HSE predicts that Zn_Ga–V_As in CuAu-I ordered InGaAs₂ (ordered alloy, lowest-energy configuration for each charge state) (remark: not checked against measurements) has a change in formation energy at a hydrostatic volume change of +1.5% (charge +2, Fermi level at the valence band top) of -146 meV, a change in formation energy at +2% biaxial strain in the (001) plane (charge +2, Fermi level at the valence band top) of -301 meV and a change in formation energy at +1% strain under uniaxial stress along [100] of the tetragonal cell in the most favourable orientation (charge +2, Fermi level at the valence band top) of -45 meV.
HSE gives Si_Hf–W_Hf in HfZrO₄ (No. 7) (ordered alloy, lowest-energy configuration for each charge state) (remark: the supercell may bias an open shell's anisotropy; it may have changed its form; not checked against measurements) a change in formation energy at a hydrostatic volume change of +1.5% (charge +1, Fermi level at the valence band top) of 4 meV, a change in formation energy at -2% biaxial strain in the (001) plane (charge +1, Fermi level at the valence band top) of -174 meV and a change in formation energy at +2% biaxial strain in the (001) plane (charge +1, Fermi level at the valence band top) of -379 meV.
HSE gives Ga_Sn–Sb_Sn in rutile SnO₂ (No. 136) (ground-state configuration in each charge state) (remark: the pair may not be bound; the supercell may bias an open shell's anisotropy; not checked against measurements) a change in formation energy at a hydrostatic volume change of +1.5% (charge +2, Fermi level at the valence band top) of 72 meV, a change in formation energy at +2% biaxial strain in the (001) plane (charge +2, Fermi level at the valence band top) of 39 meV, a change in formation energy at -1% strain under uniaxial stress along [100] (charge +2, Fermi level at the valence band top) of -15 meV and a change in formation energy at +1% strain under uniaxial stress along [100] (charge +2, Fermi level at the valence band top) of 3 meV.
HSE predicts that N_Ge–Si_Ge in alpha-Ge (ground-state configuration in each charge state) (remark: a charge isn't stable at this strain) has a change in formation energy at a hydrostatic volume change of +1.5% (charge +1, Fermi level at the valence band top) of 195 meV, a change in formation energy at -2% biaxial strain in the (001) plane in the most favourable orientation (charge +1, Fermi level at the valence band top) of -278 meV, a change in formation energy at +2% biaxial strain in the (001) plane in the most favourable orientation (charge +1, Fermi level at the valence band top) of 496 meV, a change in formation energy at -1% strain under uniaxial stress along [110] in the most favourable orientation (charge +1, Fermi level at the valence band top) of -27 meV and a change in formation energy at +1% strain under uniaxial stress along [110] in the most favourable orientation (charge +1, Fermi level at the valence band top) of 119 meV.